Q: What does DFT-r2SCAN give for the (111) triclinic Hf₅O₁₂Zn₂ surface [P1̄, no. 2]?
A: The adsorption energy of intact CH₄ (r²SCAN) is -0.14 eV.

Task: estimate the DFT-r2SCAN result for the (001) monoclinic B₄Ir₄Lu surface [P2/c, no. 13].
Answer: adsorption energy of intact CH₄ (r²SCAN) -0.36 eV

Task: estimate the DFT-r2SCAN result for the (01-12) surface of Tm2Rh3Ge [R-3m].
Answer: adsorption energy of intact CH₄ (r²SCAN) -0.25 eV

Q: What does DFT-r2SCAN give for the (111) cubic HfO₈Sr₆ surface [Fm3̄m, no. 225]?
A: The adsorption energy of intact CH₄ (r²SCAN) is -0.29 eV.

Q: What does DFT-r2SCAN give for the (011̄1) trigonal CaN₂Zn₂ surface [P3̄m1, no. 164]?
A: The adsorption energy of intact CH₄ (r²SCAN) is -0.13 eV.

Task: estimate the DFT-r2SCAN result for the (010) orthorhombic HfRuY₂ surface [Pnma, no. 62].
Answer: adsorption energy of intact CH₄ (r²SCAN) -0.16 eV

Task: estimate the DFT-r2SCAN result for the (111) cubic Cu₄ErPd surface [F4̄3m, no. 216].
Answer: adsorption energy of intact CH₄ (r²SCAN) -0.10 eV

Task: estimate the DFT-r2SCAN result for the (110) surface of tetragonal PdSe (palladium(II) selenide) [P4₂/mmc, no. 131].
Answer: adsorption energy of intact CH₄ (r²SCAN) -0.09 eV